Computed values

[TASK] ZnSe (space group P3m1): computed E_gap = 2.89 eV [measured: ZnSe (F-43m): band gap = 2.6 eV (300 K)]